Calculated properties

With DFT (PBEsol), we obtain for InNiF₆ (R3̄) ([0001] axis strained uniaxially by +1.5%) (remark: doubtful; without LO-TO splitting) an ω_max(Γ) of 568 cm⁻¹.
Calculations on WMo₂S₂Se₄ (Cm) with B3LYP yield a computed VBM–CBM gap of 1.9 eV.
With SevenNet-l3i5 (machine-learned potential), we obtain for Fe3Cu (P63/mmc) (remark: without LO-TO splitting) an ω_max(Γ) of 244 cm⁻¹.
With HSE06+D3(BJ), we obtain for Bi₂S₂Se (R3̄m) (remark: without LO-TO splitting) an ω_max(Γ) of 273 cm⁻¹.
Calculations on Cd₂MnS₃ (P6₃mc) with r2SCAN+rVV10 (remark: not the ground state) yield an atomic volume of 24 Å³ per atom.
With PET-OMAD-S+D3(BJ) (machine-learned potential), we obtain for GaBP₂ (P3m1) (remark: without LO-TO splitting) an ω_max(Γ) of 733 cm⁻¹.
With r2SCAN meta-GGA, we obtain for Ga₄C₃ (R3̄m) (fixed Al₄C₃ cell) a mean distance to the closest neighbouring atom of 1.958 Å and a d_avg (Ga site to first-shell neighbours) of 2.004 Å.
With r2SCAN meta-GGA, we obtain for ordered Mg₀.₅Zn₀.₅O (P6̄m2) ([11̄00] axis strained uniaxially by +2.4%) an a-axis length of 3.522 Å, a c lattice constant of 4.255 Å, a density ρ of 4.506 g/cm³, a mean distance to the closest neighbouring atom of 2.014 Å, a shortest Mg nearest-neighbour distance of 2.013 Å and a largest Mg–ligand distance in the first coordination shell of 2.128 Å.
Calculations on ZnSe (P4₂/mnm) with HISS+SOC yield a computed lowest direct bandgap of 2.832 eV. As measured, ZnSe (F-43m) has a band gap of 2.58 eV (298 K, direct).
With r2SCAN+D3(BJ)-ATM, we obtain for CsGaTe2 (C2) an average high-frequency dielectric constant of 4.169 and a directionally averaged long-wavelength refractive index of 2.042.
Calculations on Ca₆SSe₅ (C2/m) with DFT (PBEsol) (remark: doubtful) yield a CBM effective mass of 0.38 m0.
With DFT (PBEsol), we obtain for Ba₄Pd₂CuAuP₄ (Imm2) a speed of sound (longitudinal, polycrystalline) of 4.231 km/s, a transverse elastic wave velocity in the polycrystal of 2.324 km/s and a Debye temperature from elastic constants of 269.0 K.
With MACE-MPA-0 (machine-learned potential), we obtain for Zr₃NiCu₂Al₃ (P6̄2m) an elastic stiffness constant C44 of 80.72 GPa, a Poisson's ratio (Hill) of 0.296, a speed of sound (longitudinal, polycrystalline) of 5.673 km/s, a transverse elastic wave velocity in the polycrystal of 3.051 km/s and a Debye temperature from elastic constants of 399.0 K.
With HSE06 hybrid DFT, we obtain for SrPbWMoO₈ (I4̄) (fixed BaSrWMoO₈ cell) a mean distance to the closest neighbouring atom of 1.926 Å and a Pb-site bond length averaged over the 8 nearest neighbours of 2.706 Å.
Calculations on Rb₂NaNbO₄ (I4̄2m) with r2SCAN meta-GGA (remark: without LO-TO splitting) yield an ω_max(Γ) of 807 cm⁻¹.
With sX-LDA, we obtain for Pb₆SiO₈ (F4̄3m) a computed VBM–CBM gap of 2.7 eV.